Computed values

Calculations on a Zn atom (bonded to 4 O; 2.65 Å from the defect) at interstitial H (charge -1; as a hydroxyl; nearest metals Zn at 2.7 Å, Ga at 2.7 Å, Zn at 2.7 Å, In at 2.8 Å and In at 3.0 Å) in amorphous In-Ga-Zn oxide (In:Ga:Zn = 4:2:3) with HSE06 on r²SCAN geometries (remark: such values missed their lab check; a learned potential made the glass; metals trap two of the electrons, and in HSE06 such forms are almost never as stable as charge +1; includes a lasting rearrangement of the glass) yield a QCC C_Q for Zn-67 of 21.1 MHz.

With r2SCAN, we obtain for a Zn atom (bonded to 4 O; 3.81 Å from the defect) at interstitial H (charge -1; as H on metal; nearest metals Zn at 1.7 Å, In at 1.8 Å, Zn at 2.9 Å, Ga at 3.2 Å and In at 3.4 Å) in amorphous InGaZnO4 quenched at 270 K/ps (remark: such values missed their lab check; a learned potential made the glass; usually not the lowest form at this charge; includes a lasting rearrangement of the glass) a QCC C_Q for Zn-67 of -18.6 MHz and an electric-field-gradient (EFG) asymmetry η of 0.66.

Calculations on a Zn atom (bonded to 4 O at 1.89 to 1.99 Å) in amorphous ternary oxide containing gallium and zinc in a mole ratio of 2 to 1 (undefected host, quenched structure no. 1) with HSE06 on r²SCAN geometries (remark: such values missed their lab check; a learned potential made the glass) yield a QCC C_Q for Zn-67 of 25.6 MHz.

Calculations on a Zn atom (bonded to 4 O at 1.92 to 2.05 Å) in amorphous multicomponent oxide with In, Ga and Zn cations in a mole ratio of 1:3:6 (undefected host, quenched structure no. 2) with r2SCAN (remark: such values missed their lab check; a learned potential made the glass) yield a QCC C_Q for Zn-67 of 16.8 MHz and an electric-field-gradient (EFG) asymmetry η of 0.87.

With HSE06 on r²SCAN geometries, we obtain for a Zn atom (neighbours O at 1.91, 1.95 and 2.10 Å; H at 1.61 Å; nearest metal Ga at 2.99 Å; 1.61 Å from the defect) at interstitial H (charge -1; as H on metal; nearest metals Zn at 1.6 Å, In at 2.1 Å, Ga at 2.4 Å, Ga at 3.1 Å and Ga at 3.2 Å) in amorphous multicomponent oxide with In, Ga and Zn cations in a mole ratio of 1:3:2 (remark: such values missed their lab check; a learned potential made the glass; usually not the lowest form at this charge; includes a lasting rearrangement of the glass) a QCC C_Q for Zn-67 of -24.0 MHz and an electric-field-gradient (EFG) asymmetry η of 0.64.

Calculations on a Zn atom (bonded to 5 O; to 4 O without the defect; 3.99 Å from the defect) at an O vacancy holding one H (charge -1; as H on metal; the missing O was bonded to 2 In, 1 Ga and 1 Zn; nearest metals Ga at 2.1 Å, In at 2.1 Å, Zn at 2.4 Å, In at 2.5 Å and In at 3.6 Å) in amorphous multicomponent oxide with In, Ga and Zn cations in a mole ratio of 3:2:1 with HSE06 on r²SCAN geometries (remark: such values missed their lab check; a learned potential made the glass; metals trap two of the electrons, and in HSE06 such forms are almost never as stable as charge +1; includes a lasting rearrangement of the glass) yield a QCC C_Q for Zn-67 of -33.4 MHz.

With HSE06 on r²SCAN geometries, we obtain for a Zn atom (bonded to 3 O; to 4 O without the defect; 2.49 Å from the defect) at an O vacancy (charge +2; the missing O was bonded to 1 Ga and 2 Zn; nearest metals Zn at 2.5 Å, Zn at 2.5 Å, Ga at 2.9 Å, Ga at 3.1 Å and Ga at 3.4 Å) in amorphous ternary oxide containing gallium and zinc in a mole ratio of 1 to 2 (remark: such values missed their lab check; a learned potential made the glass; includes a lasting rearrangement of the glass) a QCC C_Q for Zn-67 of 43.4 MHz.

Calculations on a Zn atom (bonded to 4 O; 2.00 Å from the defect) at an O vacancy (charge 0; the missing O was bonded to 2 In and 1 Zn; nearest metals In at 1.7 Å, Zn at 2.0 Å, In at 2.2 Å, In at 3.1 Å and Zn at 3.8 Å) in amorphous In-Zn oxide (In:Zn = 1:1) with HSE06 on r²SCAN geometries (remark: such values missed their lab check; a learned potential made the glass) yield a QCC C_Q for Zn-67 of -24.2 MHz.

With LAK on r²SCAN geometries, we obtain for a Zn atom (bonded to 4 O; 3.69 Å from the defect) at an O vacancy (charge 0; the missing O was bonded to 1 In, 1 Ga and 2 Zn; nearest metals Zn at 1.6 Å, Ga at 1.8 Å, Zn at 1.8 Å, In at 2.9 Å and Zn at 3.4 Å) in amorphous multicomponent oxide with In, Ga and Zn cations in a mole ratio of 2:1:2 (remark: such values missed their lab check; a learned potential made the glass; the sign means little, as η is near 1) a QCC C_Q for Zn-67 of -27.7 MHz.

With LAK on r²SCAN geometries, we obtain for a Zn atom (neighbours O at 1.95, 2.07, 2.28 and 2.48 Å; H at 1.59 Å; nearest metal Zn at 3.13 Å; 1.59 Å from the defect) at interstitial H (charge -1; as H on metal; nearest metals Zn at 1.6 Å, Ga at 2.6 Å, Zn at 2.6 Å, Zn at 3.0 Å and Ga at 3.1 Å) in amorphous ternary oxide containing gallium and zinc in a mole ratio of 1 to 1 (remark: such values missed their lab check; a learned potential made the glass; usually not the lowest form at this charge) a QCC C_Q for Zn-67 of 25.0 MHz and an electric-field-gradient (EFG) asymmetry η of 0.75.

With r²SCAN with semicore states, we obtain for a Zn atom (bonded to 5 O at 2.01 to 2.15 Å) in amorphous ternary oxide containing indium and zinc in a mole ratio of 1 to 5 (undefected host, quenched structure no. 2) (remark: such values missed their lab check; a learned potential made the glass) a QCC C_Q for Zn-67 of 17.0 MHz.

With HSE06 on r²SCAN geometries, we obtain for a Zn atom (bonded to 4 O; 3.24 Å from the defect) at an O vacancy (charge +2; the missing O was bonded to 2 In and 2 Zn; nearest metals Zn at 2.3 Å, In at 2.4 Å, Zn at 2.5 Å, In at 2.6 Å and Zn at 3.0 Å) in amorphous multicomponent oxide with In, Ga and Zn cations in a mole ratio of 5:1:6 (remark: such values missed their lab check; a learned potential made the glass) a QCC C_Q for Zn-67 of 23.3 MHz.

With HSE06 on r²SCAN geometries, we obtain for a Zn atom (bonded to 4 O; 3.16 Å from the defect) at an O vacancy holding one H (charge +1; as H on metal; the missing O was bonded to 1 Ga and 3 Zn; nearest metals Ga at 1.7 Å, Zn at 1.9 Å, Zn at 2.5 Å, Zn at 2.6 Å and Zn at 3.2 Å) in amorphous multicomponent oxide with In, Ga and Zn cations in a mole ratio of 1:1:4 (remark: such values missed their lab check; a learned potential made the glass; includes a lasting rearrangement of the glass) a QCC C_Q for Zn-67 of 48.1 MHz.

Calculations on a Zn atom (bonded to 4 O at 1.91 to 2.04 Å) in amorphous ternary oxide containing indium and zinc in a mole ratio of 1 to 3 (undefected host, quenched structure no. 4) with r2SCAN (remark: such values missed their lab check; a learned potential made the glass) yield a QCC C_Q for Zn-67 of -15.2 MHz and an electric-field-gradient (EFG) asymmetry η of 0.70.